{"compound": "MFM capacitor at 0 V (ferroelectric: tetragonal P4mm PbTiO3 (001), both electrodes: Cr (001))", "system": "17 cation planes thick, ending in TiO2, bcc Cr strained to fit the film, abrupt single-domain model, at the interface that the polarization points toward", "method": "r2SCAN+rVV10", "remark": "not checked against measurements", "out-of-plane separation Δz between the film's outermost cations and the electrode's terminating plane [Å]": 1.77, "out-of-plane buckling of the electrode's atomic layer adjacent to the film [Å]": 0.00, "net charge of the nearer electrode half by Bader partitioning, normalised to interface area [e/nm²]": 2.17, "mean QTAIM charge of the outermost O atoms in the film [e]": -1.27, "maximum vertical offset Δz of the film's O from its outermost cations (positive toward the electrode) [Å]": -0.17}
{"compound": "RuO4 adsorbed on amorphous HfO2 with 6.7 OH per nm²", "system": "coverage 0.84 per nm², intact", "method": "r2SCAN+rVV10", "remark": "the gap nearly closes, so it's sensitive to the cell and method; one small patch, and a learned potential made the glass", "shortest O-Hf bond length between adsorbate and surface [Å]": 2.46, "largest adsorption-induced change in Ru-O bond length [Å]": 0.029}
{"compound": "F on O's site in amorphous InGaZnO4", "system": "at an O site originally bonded to Zn at 1.91 Å, In at 2.09 Å, In at 2.18 Å, In at 2.27 Å", "method": "DD-PBE0", "remark": "a learned potential made the glass; not checked against measurements; one site in one model", "E_c − ε(1+/1-) [eV]": -0.04}
{"compound": "pseudomorphic Ir on single-layer MoS2", "system": "2 monolayers", "method": "r2SCAN+rVV10", "workfunction [eV]": 5.08, "d_min between first-ML atoms and substrate S [Å]": 2.30, "q_Bader per atom (first layer) [e]": 0.12, "absolute value of the Hirshfeld-projected spin moment per atom, top layer [Bohr magnetons]": 1.01, "surface d-band center vs. E_F, top layer [eV]": -1.90}
{"compound": "hydroxylated MgO(111) whose bridging OH density is 13.1 nm⁻²", "system": "reaction OH* + EtSH → SEt* + H2O (surface group's replacement), 0.91 nm² cell", "method": "r2SCAN+rVV10", "remark": "the product isn't quite the equation's", "zero-point vibrational energy (ZPVE) correction to the reaction energy between separated reactants and separated products [eV]": -0.02}
{"compound": "freestanding (110) film of cubic-phase CeO2 (fluorite, space group Fm-3m) with a thickness of 7 cation layers", "system": "bare", "method": "r2SCAN+rVV10", "remark": "not checked against measurements", "effective coordination number (ECN) in cation layer 1 from the surface, top and bottom averaged": 5.9, "effective coordination number (ECN) in cation layer 2 from the surface, top and bottom averaged": 7.9, "effective coordination number (ECN) in cation layer 3 from the surface, top and bottom averaged": 8.0, "effective coordination number (ECN) in cation layer 4 from the surface, top and bottom averaged": 8.0}
{"compound": "orthorhombic Pca2_1 ZrO2 with Gd and Ga on 6.25% and 6.25% of the cation sites and compensating V_O on 3.12% of the O sites", "system": "stress-free, one quasi-random Zr28Gd2Ga2O62 cell, single domain, axis 1 the long one and 3 along the polarization as counted from fluorite", "method": "r2SCAN+rVV10", "remark": "not checked against measurements; functionals disagree widely", "piezoelectric tensor component e33 [C m⁻²]": -0.99}
{"compound": "splitting of adsorbed CH3CHC into adsorbed CH2CHC and one hydrogen adatom on the nitrogen-terminated (10-11) plane of epsilon-phase TaN", "method": "r2SCAN+rVV10//rev-vdW-DF2", "remark": "the same calculation in rev-vdW-DF2 missed its lab check", "activation energy from the adsorbed reactant [eV]": 0.65}
{"compound": "silicon carbide", "space_group": "F-43m, no. 216", "system": "shifted (110) APB, after sliding sideways from the ideal structure", "method": "r2SCAN", "remark": "not checked against measurements", "planar fault energy [mJ/m²]": 1680}
{"compound": "Si3≡Si• dangling bond near the SiO2/Si(001) interface", "system": "0.7 Å into the Si from interface 2, total charge 0, reaction: Si-H → bare Si + H on a nearby anion", "method": "RPBE", "remark": "one path at one site in one model; the same calculation in HSE06 missed its lab check", "forward activation energy [eV]": 2.17}
{"compound": "Si0.5Ge0.5(100), with OH on each dimer's Si and H on its Ge, on alternate sides of the row", "system": "etch step (*Ge)(*GeH)(*Si)Si(OH) + HF(g) → (*Ge)(*GeH)SiF(OH) + *SiH (HF breaking the Si-Si back bond), at the Si that starts bonded to O at 1.66, Si at 2.36, Ge at 2.40 and Ge at 2.47 Å, whose 2.36 Å bond breaks, 1.22 nm² cell", "method": "transition-state theory on rev-vdW-DF2//r2SCAN+rVV10", "remark": "r2SCAN+rVV10 missed its lab check on barriers; one random arrangement of the alloy", "log10 of the reaction rate per free site in s⁻¹ from the gas phase at 1 Torr and 250 °C": -6.2, "log10 of the reaction rate per free site in s⁻¹ from the gas phase at 1 Torr and 600 °C": -2.6, "log10 of the rate constant in s⁻¹ for reaction from the adsorbed state at 25 °C": -13.3, "log10 of the rate constant in s⁻¹ for reaction from the adsorbed state at 250 °C": -2.2, "log10 of the rate constant in s⁻¹ for reaction from the adsorbed state at 600 °C": 3.8}
{"compound": "amorphous In-Ga-Zn oxide (In:Ga:Zn = 5:1:3)", "system": "In atom (bonded to 6 O; 3.79 Å from the defect) at an O vacancy (charge +2; the missing O was bonded to 3 In and 1 Zn; nearest metals In at 2.3 Å, In at 2.7 Å, Zn at 2.7 Å, In at 2.8 Å and In at 3.4 Å)", "method": "r2SCAN", "remark": "such values missed their lab check, which had only other elements; a learned potential made the glass; includes a lasting rearrangement of the glass; the sign means little, as η is near 1", "indium-115 quadrupolar coupling C_Q [MHz]": 76, "η_Q": 0.93}